Computed values

The (110) surface plane of Mg2Y2Cu [Ibam] (t_film = 11.5 Å) was studied in r2SCAN-L (remark: doubtful: it includes the strain energy of another functional's geometry), where its surface energy γ equals 0.9 J m-2. Within DFT-LDA, Ge4Sn4SeSTe6 [I4mm] (remark: doubtful: it includes the strain energy of another functional's geometry) is found to have a ΔE_mix vs. P4mm Ge2Sn2STe3 and P4mm Ge2Sn2SeTe3 of 0.645 meV/atom.